DFT results

PW6B95-D3(BJ)//ωB97X-D3(BJ) gives the gas-phase protolysis Cu(Me-amd) + N2H4 → Cu(NH2NH) + HMe-amd (HMe-amd: N,N'-dimethylacetamidine, Me-amd: N,N'-dimethylacetamidinate) (remark: the same calculation in ωB97M-V missed its lab check on activation energies; the saddle lies below the separated products) an activation enthalpy at 298 K (from separated reactants, singlet path) of -70.6 kJ/mol.